Calculated properties

When Si(OEt)4 adsorbed on chlorinated rutile TiO2(110), with 2.6 terminal Cl and 2.6 bridging Cl per nm² (coverage 0.87 per nm², intact) is calculated with rev-vdW-DF2//r2SCAN+rVV10 (remark: not checked against measurements; depends on the slab's thickness), the adsorption energy (negative if bound) is -0.85 eV.
We ran r2SCAN+rVV10 on Hf(NMe2)4 adsorbed on 4H-SiC(000-1), with one H on each top C atom (coverage 1.02 per nm², intact) (remark: not checked against measurements) and found that its adsorption energy (negative if bound) is -0.72 eV.
When CF2 adsorption complex on hydroxylated m-ZrO2(-111) (2.3 terminal OH/nm², 2.3 bridging OH/nm², 2.3 H2O/nm²) (coverage 0.75 per nm², intact) is calculated with rev-vdW-DF2//r2SCAN+rVV10 (remark: not checked against measurements; at best metastable, as a reacted form is lower in r2SCAN+rVV10; a bond of the surface opens), the adsorption energy (negative if bound) is -1.62 eV.
When Ru(cod)(CO)3 adsorbed on Ru(0001) precovered with 7.5 NH per nm² (1.59 nm² cell, cod: 1,5-cyclooctadiene) is calculated with rev-vdW-DF2 (remark: this method missed its lab check on clean surfaces; it may split as it lands; the layer has a lower arrangement that the search missed), the adsorption energy E_ads (negative = bound) is -3.17 eV.
When HNMe2 adsorbed on β-Si3N4(0001) with 6.0 Si-H and 6.0 NH per nm² (coverage 0.67 per nm², intact) is calculated with HSE06-D3//r2SCAN+rVV10 (remark: not checked against measurements), the adsorption energy (negative if bound) is -0.54 eV.
We ran HSE06-D3//r2SCAN+rVV10 on AlEt3 adsorbed on hydroxylated bixbyite In2O3(111), with 3.4 bridging OH per nm² (coverage 0.56 per nm², intact) (remark: not checked against measurements; counts from the monomer, though the vapour can be largely dimers; at best metastable, as a reacted form is lower in r2SCAN+rVV10) and found that its adsorption energy (negative if bound) is -2.37 eV.
When Co(acac)3 adsorbed on Si-terminated CoSi2(111) precovered with 2.0 acac per nm² (1.49 nm² cell, acac: acetylacetonate) is calculated with rev-vdW-DF2 (remark: this method missed its lab check on clean surfaces), the adsorption energy E_ads (negative = bound) is -0.92 eV.
When adsorbed CH3C(CH2)CH3 on Mo(110) with preadsorbed B at 23.2 atoms/nm² (1.12 nm² cell) is calculated with optB88-vdW//rev-vdW-DF2 (remark: the same calculation in rev-vdW-DF2 missed its lab check on clean surfaces), the adsorption energy E_ads (negative = bound) is -1.51 eV and the coverage-induced change in adsorption energy from the clean surface (positive if weaker) is 0.00 eV.